First-principles data

Compound & Symmetry & Method & Result \\
\hline
TiV2W & Fm-3m & r²SCAN & bare plasma frequency ω$_{pl}$ 5.63 eV; Fermi velocity v$_{F}$ (rms) 4.49 ×10⁵ m/s; resistivity–mean free path product (ρλ) 7.86 ×10⁻¹⁶ Ω m²; current spin polarization 14 % \\
tetragonal Pt$_{2}$CrAl & No. 123 & r²SCAN & bare plasma frequency ω$_{pl}$ 1.57 eV; Fermi velocity v$_{F}$ (rms) 2.31 ×10⁵ m/s; resistivity–mean free path product (ρλ) 54.3 ×10⁻¹⁶ Ω m²; minimum plasma frequency 1.54 eV; maximum Drude plasma frequency 1.61 eV; ρ × λ (best axis) 53.6 ×10⁻¹⁶ Ω m² \\
tetragonal La$_{2}$ZnAl$_{7}$ & No. 115 & r²SCAN & bare plasma frequency ω$_{pl}$ 4.36 eV; Fermi velocity v$_{F}$ (rms) 5.74 ×10⁵ m/s; resistivity–mean free path product (ρλ) 16.2 ×10⁻¹⁶ Ω m²; minimum plasma frequency 4.30 eV; maximum Drude plasma frequency 4.48 eV; ρ × λ (best axis) 14.5 ×10⁻¹⁶ Ω m² \\
cubic Ca$_{3}$Rh$_{4}$Ga$_{4}$ & No. 217 & r²SCAN & bare plasma frequency ω$_{pl}$ 1.83 eV; Fermi velocity v$_{F}$ (rms) 3.00 ×10⁵ m/s; resistivity–mean free path product (ρλ) 48.5 ×10⁻¹⁶ Ω m² \\
Ni2Rh & P21/m & r²SCAN & bare plasma frequency ω$_{pl}$ 5.56 eV; Fermi velocity v$_{F}$ (rms) 3.84 ×10⁵ m/s; resistivity–mean free path product (ρλ) 7.02 ×10⁻¹⁶ Ω m²; minimum plasma frequency 5.04 eV; maximum Drude plasma frequency 6.35 eV; ρ × λ (best axis) 5.49 ×10⁻¹⁶ Ω m² \\
tetragonal CaY$_{3}$Ag$_{4}$ & No. 123 & r²SCAN & bare plasma frequency ω$_{pl}$ 4.84 eV; Fermi velocity v$_{F}$ (rms) 5.82 ×10⁵ m/s; resistivity–mean free path product (ρλ) 12.6 ×10⁻¹⁶ Ω m²; minimum plasma frequency 4.80 eV; maximum Drude plasma frequency 4.91 eV; ρ × λ (best axis) 12.4 ×10⁻¹⁶ Ω m² \\
triclinic EuPd(IO$_{3}$)$_{4}$ & No. 1 & r²SCAN & bare plasma frequency ω$_{pl}$ 0.33 eV; Fermi velocity v$_{F}$ (rms) 0.40 ×10⁵ m/s; resistivity–mean free path product (ρλ) 231 ×10⁻¹⁶ Ω m²; minimum plasma frequency 0.15 eV; maximum Drude plasma frequency 0.53 eV; ρ × λ (best axis) 106 ×10⁻¹⁶ Ω m² \\
PdV2Te6 & C2/m & r²SCAN+rVV10 & bare plasma frequency ω$_{pl}$ 1.95 eV; Fermi velocity v$_{F}$ (rms) 2.47 ×10⁵ m/s; resistivity–mean free path product (ρλ) 36.0 ×10⁻¹⁶ Ω m²; minimum plasma frequency 1.61 eV; maximum Drude plasma frequency 2.41 eV; ρ × λ (best axis) 23.2 ×10⁻¹⁶ Ω m² \\
orthorhombic Y$_{2}$Pd$_{4}$Zn$_{3}$ & No. 64 & r²SCAN & bare plasma frequency ω$_{pl}$ 2.65 eV; Fermi velocity v$_{F}$ (rms) 3.55 ×10⁵ m/s; resistivity–mean free path product (ρλ) 26.8 ×10⁻¹⁶ Ω m²; minimum plasma frequency 2.14 eV; maximum Drude plasma frequency 3.04 eV; ρ × λ (best axis) 22.1 ×10⁻¹⁶ Ω m² \\
hexagonal TiCuIn & No. 194 & r²SCAN & bare plasma frequency ω$_{pl}$ 3.09 eV; Fermi velocity v$_{F}$ (rms) 2.91 ×10⁵ m/s; resistivity–mean free path product (ρλ) 16.2 ×10⁻¹⁶ Ω m²; minimum plasma frequency 2.25 eV; maximum Drude plasma frequency 4.32 eV; ρ × λ (best axis) 8.87 ×10⁻¹⁶ Ω m² \\
orthorhombic YCo & No. 62 & r²SCAN & bare plasma frequency ω$_{pl}$ 1.74 eV; Fermi velocity v$_{F}$ (rms) 2.06 ×10⁵ m/s; resistivity–mean free path product (ρλ) 36.9 ×10⁻¹⁶ Ω m²; minimum plasma frequency 1.38 eV; maximum Drude plasma frequency 2.10 eV; ρ × λ (best axis) 27.8 ×10⁻¹⁶ Ω m² \\
TaNiAu & C2/m & r²SCAN & bare plasma frequency ω$_{pl}$ 3.97 eV; Fermi velocity v$_{F}$ (rms) 4.03 ×10⁵ m/s; resistivity–mean free path product (ρλ) 13.5 ×10⁻¹⁶ Ω m²; minimum plasma frequency 2.87 eV; maximum Drude plasma frequency 5.38 eV; ρ × λ (best axis) 7.35 ×10⁻¹⁶ Ω m² \\
TiSn2 & I4/mcm & r²SCAN & bare plasma frequency ω$_{pl}$ 4.57 eV; Fermi velocity v$_{F}$ (rms) 7.62 ×10⁵ m/s; resistivity–mean free path product (ρλ) 18.9 ×10⁻¹⁶ Ω m²; minimum plasma frequency 4.50 eV; maximum Drude plasma frequency 4.61 eV; ρ × λ (best axis) 18.1 ×10⁻¹⁶ Ω m² \\
La2PdPt3Sn4 & P-4m2 & r²SCAN & bare plasma frequency ω$_{pl}$ 4.24 eV; Fermi velocity v$_{F}$ (rms) 5.55 ×10⁵ m/s; resistivity–mean free path product (ρλ) 15.9 ×10⁻¹⁶ Ω m²; minimum plasma frequency 2.71 eV; maximum Drude plasma frequency 4.83 eV; ρ × λ (best axis) 12.6 ×10⁻¹⁶ Ω m² \\
cubic VIrAl$_{2}$ & No. 225 & r²SCAN & bare plasma frequency ω$_{pl}$ 5.16 eV; Fermi velocity v$_{F}$ (rms) 6.28 ×10⁵ m/s; resistivity–mean free path product (ρλ) 12.7 ×10⁻¹⁶ Ω m²; current spin polarization -4 % \\
orthorhombic ordered Sr$_{0.5}$Ca$_{0.5}$AuIn$_{2}$ & No. 38 & r²SCAN & bare plasma frequency ω$_{pl}$ 4.24 eV; Fermi velocity v$_{F}$ (rms) 7.61 ×10⁵ m/s; resistivity–mean free path product (ρλ) 22.4 ×10⁻¹⁶ Ω m²; minimum plasma frequency 3.86 eV; maximum Drude plasma frequency 4.82 eV; ρ × λ (best axis) 17.6 ×10⁻¹⁶ Ω m² \\
orthorhombic Ba$_{2}$Ir$_{5}$B$_{4}$ & No. 69 & r²SCAN & bare plasma frequency ω$_{pl}$ 3.15 eV; Fermi velocity v$_{F}$ (rms) 3.87 ×10⁵ m/s; resistivity–mean free path product (ρλ) 22.5 ×10⁻¹⁶ Ω m²; minimum plasma frequency 2.89 eV; maximum Drude plasma frequency 3.44 eV; ρ × λ (best axis) 20.4 ×10⁻¹⁶ Ω m² \\
monoclinic Rh$_{3}$Pt$_{2}$Cu & No. 12 & r²SCAN & bare plasma frequency ω$_{pl}$ 4.24 eV; Fermi velocity v$_{F}$ (rms) 2.92 ×10⁵ m/s; resistivity–mean free path product (ρλ) 9.13 ×10⁻¹⁶ Ω m²; minimum plasma frequency 3.99 eV; maximum Drude plasma frequency 4.36 eV; ρ × λ (best axis) 8.62 ×10⁻¹⁶ Ω m² \\
orthorhombic Ag$_{11}$Sb$_{3}$ & No. 38 & r²SCAN & bare plasma frequency ω$_{pl}$ 3.37 eV; Fermi velocity v$_{F}$ (rms) 6.78 ×10⁵ m/s; resistivity–mean free path product (ρλ) 32.0 ×10⁻¹⁶ Ω m²; minimum plasma frequency 2.33 eV; maximum Drude plasma frequency 4.42 eV; ρ × λ (best axis) 20.9 ×10⁻¹⁶ Ω m² \\
hexagonal Ni$_{3}$InGe$_{2}$ & No. 191 & r²SCAN & bare plasma frequency ω$_{pl}$ 4.71 eV; Fermi velocity v$_{F}$ (rms) 6.92 ×10⁵ m/s; resistivity–mean free path product (ρλ) 16.2 ×10⁻¹⁶ Ω m²; minimum plasma frequency 3.34 eV; maximum Drude plasma frequency 6.64 eV; ρ × λ (best axis) 9.10 ×10⁻¹⁶ Ω m² \\
orthorhombic V$_{12}$Pt$_{3}$Ga & No. 47 & r²SCAN & bare plasma frequency ω$_{pl}$ 1.77 eV; Fermi velocity v$_{F}$ (rms) 1.31 ×10⁵ m/s; resistivity–mean free path product (ρλ) 23.1 ×10⁻¹⁶ Ω m²; minimum plasma frequency 1.54 eV; maximum Drude plasma frequency 1.95 eV; ρ × λ (best axis) 19.2 ×10⁻¹⁶ Ω m² \\
Nb4GaGe & P4/mcc & r²SCAN & bare plasma frequency ω$_{pl}$ 3.62 eV; Fermi velocity v$_{F}$ (rms) 3.71 ×10⁵ m/s; resistivity–mean free path product (ρλ) 14.7 ×10⁻¹⁶ Ω m²; minimum plasma frequency 2.98 eV; maximum Drude plasma frequency 4.65 eV; ρ × λ (best axis) 8.68 ×10⁻¹⁶ Ω m² \\
hexagonal BaRh$_{6}$Ge$_{4}$ & No. 187 & r²SCAN & bare plasma frequency ω$_{pl}$ 2.95 eV; Fermi velocity v$_{F}$ (rms) 3.82 ×10⁵ m/s; resistivity–mean free path product (ρλ) 23.3 ×10⁻¹⁶ Ω m²; minimum plasma frequency 2.81 eV; maximum Drude plasma frequency 3.22 eV; ρ × λ (best axis) 20.2 ×10⁻¹⁶ Ω m² \\
orthorhombic MgNbB$_{4}$ & No. 71 & r²SCAN & bare plasma frequency ω$_{pl}$ 5.30 eV; Fermi velocity v$_{F}$ (rms) 7.34 ×10⁵ m/s; resistivity–mean free path product (ρλ) 13.3 ×10⁻¹⁶ Ω m²; minimum plasma frequency 3.98 eV; maximum Drude plasma frequency 6.13 eV; ρ × λ (best axis) 10.1 ×10⁻¹⁶ Ω m² \\
Ag4HgCl7 & P-1 & r²SCAN+rVV10 & bare plasma frequency ω$_{pl}$ 1.57 eV; Fermi velocity v$_{F}$ (rms) 2.50 ×10⁵ m/s; resistivity–mean free path product (ρλ) 54.4 ×10⁻¹⁶ Ω m²; minimum plasma frequency 0.19 eV; maximum Drude plasma frequency 2.65 eV; ρ × λ (best axis) 19.7 ×10⁻¹⁶ Ω m² \\
rhombohedral Y$_{8}$C$_{3}$OSe$_{3}$ & No. 166 & r²SCAN & bare plasma frequency ω$_{pl}$ 2.72 eV; Fermi velocity v$_{F}$ (rms) 4.18 ×10⁵ m/s; resistivity–mean free path product (ρλ) 29.9 ×10⁻¹⁶ Ω m²; minimum plasma frequency 2.06 eV; maximum Drude plasma frequency 3.00 eV; ρ × λ (best axis) 24.7 ×10⁻¹⁶ Ω m² \\
hexagonal K$_{5}$Pu$_{3}$O$_{12}$ & No. 189 & r²SCAN+U & bare plasma frequency ω$_{pl}$ 1.45 eV; Fermi velocity v$_{F}$ (rms) 5.48 ×10⁵ m/s; resistivity–mean free path product (ρλ) 127 ×10⁻¹⁶ Ω m²; minimum plasma frequency 0.01 eV; maximum Drude plasma frequency 2.52 eV; ρ × λ (best axis) 42.4 ×10⁻¹⁶ Ω m² \\
monoclinic KCuScS$_{3}$ & No. 11 & r²SCAN & bare plasma frequency ω$_{pl}$ 1.74 eV; Fermi velocity v$_{F}$ (rms) 2.20 ×10⁵ m/s; resistivity–mean free path product (ρλ) 38.6 ×10⁻¹⁶ Ω m²; minimum plasma frequency 0.73 eV; maximum Drude plasma frequency 2.58 eV; ρ × λ (best axis) 18.7 ×10⁻¹⁶ Ω m² \\
hexagonal MoRhIr$_{6}$ & No. 187 & r²SCAN & bare plasma frequency ω$_{pl}$ 5.87 eV; Fermi velocity v$_{F}$ (rms) 4.35 ×10⁵ m/s; resistivity–mean free path product (ρλ) 6.88 ×10⁻¹⁶ Ω m²; minimum plasma frequency 5.43 eV; maximum Drude plasma frequency 6.66 eV; ρ × λ (best axis) 5.24 ×10⁻¹⁶ Ω m² \\
monoclinic Y$_{2}$InSn & No. 11 & r²SCAN & bare plasma frequency ω$_{pl}$ 3.26 eV; Fermi velocity v$_{F}$ (rms) 4.03 ×10⁵ m/s; resistivity–mean free path product (ρλ) 19.7 ×10⁻¹⁶ Ω m²; minimum plasma frequency 2.08 eV; maximum Drude plasma frequency 4.51 eV; ρ × λ (best axis) 10.3 ×10⁻¹⁶ Ω m² \\
CaZnGe & P63/mmc & r²SCAN & bare plasma frequency ω$_{pl}$ 2.53 eV; Fermi velocity v$_{F}$ (rms) 4.82 ×10⁵ m/s; resistivity–mean free path product (ρλ) 40.5 ×10⁻¹⁶ Ω m²; minimum plasma frequency 2.23 eV; maximum Drude plasma frequency 2.66 eV; ρ × λ (best axis) 39.4 ×10⁻¹⁶ Ω m² \\
tetragonal Y$_{5}$Ru$_{2}$Sb & No. 140 & r²SCAN & bare plasma frequency ω$_{pl}$ 2.31 eV; Fermi velocity v$_{F}$ (rms) 2.47 ×10⁵ m/s; resistivity–mean free path product (ρλ) 25.1 ×10⁻¹⁶ Ω m²; minimum plasma frequency 2.14 eV; maximum Drude plasma frequency 2.61 eV; ρ × λ (best axis) 19.6 ×10⁻¹⁶ Ω m² \\